First-principles data

Crystal	Symmetry	Case	Functional	Result
V2Ni7	C2/m	on the lattice of Ta2Ni7	BLYP	density of electronic states g(E) within roughly 0.2 eV on either side of the Fermi level 1.119 states/eV per atom
ordered Cd0.25Hg0.25Zn0.5Te	Cm	biaxially strained by +0.5% in the (001) plane	r²SCAN	calculated electronic band gap 0.77 eV